compound & case & theory & remark & result \\
\hline
indium gallium oxide (amorphous, 1 In per 5 Ga) & O atom (bonded to 3 Ga at 1.84 to 2.03 Å) (the higher in coupling of 2 such), quenched structure 3, no defects & HSE06 on r2SCAN geometries & such values missed their lab check; a learned potential made the glass & NQCC C_Q for ¹⁷O 5.51 MHz \\
indium gallium oxide (amorphous, 1 In per 2 Ga) & O atom (bonded to 1 In and 2 Ga at 1.82 to 2.07 Å), quenched structure 8, no defects & HSE06 on r2SCAN geometries & such values missed their lab check; a learned potential made the glass & NQCC C_Q for ¹⁷O 5.82 MHz \\
non-crystalline In–Ga–Zn oxide with [In]:[Ga]:[Zn] = 10:1:1 & O atom (bonded to 2 In and 1 Zn; 3.46 Å from the defect) at an O vacancy holding two H (charge 0; as two H on metals; the missing O was bonded to 2 In and 1 Ga; nearest metals In at 1.8 Å, In at 2.1 Å, Ga at 2.9 Å, In at 3.2 Å and In at 3.5 Å) & LAK on r2SCAN geometries & such values missed their lab check; a learned potential made the glass & NQCC C_Q for ¹⁷O 3.89 MHz \\
gallium zinc oxide (amorphous, 2 Ga per 1 Zn) & O atom (bonded to 3 Ga; 3.05 Å from the defect) at an O vacancy holding one H (charge +1; as H on metal; the missing O was bonded to 3 Ga; nearest metals Ga at 1.8 Å, Ga at 1.9 Å, Ga at 2.8 Å, Ga at 3.5 Å and Ga at 3.7 Å) & DFT-r2SCAN & such values missed their lab check; a learned potential made the glass; includes a lasting rearrangement of the glass; the sign means little, as η is near 1 & NQCC C_Q for ¹⁷O 5.25 MHz; EFG asymmetry parameter η 0.95 \\
indium zinc oxide (amorphous, 2 In per 1 Zn) & O atom (bonded to 4 In; 2.39 Å from the defect) at an O vacancy holding two H (charge +2; as one H on metal and a hydroxyl; the missing O was bonded to 4 In; nearest metals In at 1.9 Å, In at 2.0 Å, In at 2.4 Å, In at 2.6 Å and In at 3.3 Å) & DFT-r2SCAN & such values missed their lab check; a learned potential made the glass; includes a lasting rearrangement of the glass & NQCC C_Q for ¹⁷O 2.03 MHz; EFG asymmetry parameter η 0.08 \\
non-crystalline In–Ga–Zn oxide with [In]:[Ga]:[Zn] = 4:2:3 & O atom (bonded to 4 Ga; to 3 Ga without the defect; 3.86 Å from the defect) at an O vacancy with one H 2.8 Å away (charge -1; as H on metal; the missing O was bonded to 3 In; the metals nearest to the vacant site are In at 1.9 Å, In at 2.0 Å, In at 2.5 Å, In at 3.1 Å and In at 3.2 Å) & LAK on r2SCAN geometries & such values missed their lab check; a learned potential made the glass; metals trap two of the electrons, and in HSE06 such forms are almost never as stable as charge +1 & NQCC C_Q for ¹⁷O -2.77 MHz \\
amorphous In-Ga-Zn oxide (In:Ga:Zn = 1:4:1) & O atom (bonded to 1 In and 2 Ga; to 1 In, 1 Ga and 1 Zn without the defect; 3.44 Å from the defect) at interstitial H (charge -1; as a hydroxyl; nearest metals Zn at 2.4 Å, Ga at 2.5 Å, Zn at 2.6 Å, Ga at 2.6 Å and In at 3.1 Å) & LAK on r2SCAN geometries & such values missed their lab check; a learned potential made the glass; metals trap two of the electrons, and in HSE06 such forms are almost never as stable as charge +1; includes a lasting rearrangement of the glass & NQCC C_Q for ¹⁷O 5.70 MHz \\
indium zinc oxide (amorphous, 1 In per 5 Zn) & O atom (bonded to 2 In and 3 Zn at 2.04 to 2.52 Å), quenched structure 5, no defects & DFT-r2SCAN & such values missed their lab check; a learned potential made the glass & NQCC C_Q for ¹⁷O -0.98 MHz; EFG asymmetry parameter η 0.72 \\
non-crystalline In–Ga–Zn oxide with [In]:[Ga]:[Zn] = 3:1:2 & O atom (bonded to 1 In, 1 Ga and 2 Zn; 3.43 Å from the defect) at an O vacancy holding one H (charge +1; as H on metal; the missing O was bonded to 3 In and 1 Ga; nearest metals Ga at 1.9 Å, In at 2.2 Å, In at 2.3 Å, In at 2.7 Å and Zn at 3.0 Å) & DFT-r2SCAN & such values missed their lab check; a learned potential made the glass & NQCC C_Q for ¹⁷O -2.50 MHz; EFG asymmetry parameter η 0.55 \\
amorphous In-Ga-Zn oxide (In:Ga:Zn = 1:1:4) & O atom (bonded to 2 In and 2 Zn; 2.50 Å from the defect) at an O vacancy (charge 0; the missing O was bonded to 2 In and 2 Zn; nearest metals In at 1.5 Å, Zn at 1.8 Å, Zn at 2.2 Å, Ga at 3.0 Å and In at 3.1 Å) & LAK on r2SCAN geometries & such values missed their lab check; a learned potential made the glass & NQCC C_Q for ¹⁷O -2.46 MHz \\
gallium zinc oxide (amorphous, 1 Ga per 1 Zn) & O atom (bonded to 2 Ga and 2 Zn; 3.24 Å from the defect) at an O vacancy holding two H (charge +2; as one H on metal and a hydroxyl; the missing O was bonded to 2 Ga and 1 Zn; nearest metals Ga at 1.8 Å, Zn at 2.2 Å, Ga at 2.9 Å, Zn at 3.1 Å and Ga at 3.2 Å) & LAK on r2SCAN geometries & such values missed their lab check; a learned potential made the glass; the sign means little, as η is near 1 & NQCC C_Q for ¹⁷O 3.72 MHz \\
a-InGaZnO$_{4}$ & O atom (neighbours Zn at 2.01 Å (which has 4 O), In at 2.12 Å (5 O), In at 2.15 Å (5 O), Ga at 2.19 Å (4 O); 3.83 Å from the defect) at an O vacancy holding one H (charge -1; as H on metal; the missing O was bonded to 2 In and 1 Zn; nearest metals In at 1.8 Å, In at 1.9 Å, Zn at 2.2 Å, Ga at 2.8 Å and Ga at 3.0 Å) & LAK on r2SCAN geometries & such values missed their lab check; a learned potential made the glass; the structure isn't a minimum in HSE06; it may ionize in a larger cell; metals trap two of the electrons, and in HSE06 such forms are almost never as stable as charge +1 & NQCC C_Q for ¹⁷O 2.52 MHz; EFG asymmetry parameter η 0.24 \\
gallium zinc oxide (amorphous, 1 Ga per 2 Zn) & O atom (bonded to 1 Ga and 2 Zn; to 1 Ga and 3 Zn without the defect; 1.72 Å from the defect) at interstitial H (charge -1; as a hydroxyl; nearest metals Ga at 2.5 Å, Zn at 2.6 Å, Zn at 2.7 Å, Zn at 2.8 Å and Ga at 2.8 Å) & LAK on r2SCAN geometries & such values missed their lab check; a learned potential made the glass; metals trap two of the electrons, and in HSE06 such forms are almost never as stable as charge +1; the sign means little, as η is near 1 & NQCC C_Q for ¹⁷O -3.63 MHz \\
indium gallium oxide (amorphous, 2 In per 1 Ga) & O atom (bonded to 3 In and 1 Ga; 2.79 Å from the defect) at an O vacancy holding two H (charge 0; as two H on metals; the missing O was bonded to 2 In and 1 Ga; nearest metals Ga at 1.9 Å, In at 2.0 Å, In at 2.1 Å, In at 3.4 Å and In at 3.8 Å) & DFT-r2SCAN & such values missed their lab check; a learned potential made the glass; the structure isn't a minimum in HSE06; includes a lasting rearrangement of the glass; the sign means little, as η is near 1 & NQCC C_Q for ¹⁷O -2.89 MHz; EFG asymmetry parameter η 0.91 \\
a-Ga$_{2}$O$_{3}$ & O atom (bonded to 3 Ga at 1.83 to 2.18 Å), quenched structure 8, no defects & HSE06 on r2SCAN geometries & such values missed their lab check; a learned potential made the glass & NQCC C_Q for ¹⁷O 6.11 MHz \\
non-crystalline In–Ga–Zn oxide with [In]:[Ga]:[Zn] = 1:2:1 & O atom (bonded to 3 In and 1 Ga; 3.86 Å from the defect) at interstitial H (charge +1; as a hydroxyl; nearest metals Zn at 2.4 Å, Ga at 2.5 Å, In at 2.7 Å, Zn at 2.8 Å and Zn at 2.9 Å) & LAK on r2SCAN geometries & such values missed their lab check; a learned potential made the glass & NQCC C_Q for ¹⁷O 2.54 MHz \\